compound & space group & case & method & remark & result \\
\hline
TiC & Fm-3m & (311) surface, 15.7 Å slab, cut between atomic planes 0.65 Å apart, with C outermost on one side and Ti on the other, reconstructed in a cell of 5.30 × 6.12 Å at 107°, on the side cut with C outermost, for the Ti atom 0.71 Å below the outermost atom & r2SCAN meta-GGA & may depend on the slab's thickness; r2SCAN probably overstates the clean faces' magnetism & net Bader charge 1.63 e; d$_{min}$(Ti-C) 1.988 Å; on-site magnetic moment m 0.09 μB \\
ZrC & Fm-3m & (111) surface, 16.3 Å slab, with a stepped cut in a cell of 6.66 × 6.66 Å at 60°, for the Zr atom 1.33 Å below the outermost atom & r2SCAN meta-GGA & may depend on the slab's thickness; r2SCAN probably overstates the clean faces' magnetism & net Bader charge 1.59 e; d$_{min}$(Zr-C) 2.214 Å; on-site magnetic moment m 0.17 μB \\
rhombohedral GeTe (germanium(II) telluride) & R3m, rhombohedral & (11$\bar{2}$0) face, polar rhombohedral structure, 16.8 Å slab, with a stepped cut in a cell of 6.08 × 8.81 Å at 94°, for the outermost Te atom & r2SCAN meta-GGA & - & net Bader charge -0.43 e; d$_{min}$(Te-Ge) 2.72 Å \\